Calculated properties

With v2-sregTM, we obtain for V2MoNi (space group P4/mmm) (at 1.5 GPa) a DOS near EF (about ±0.2 eV) of 1.269 states/eV per atom.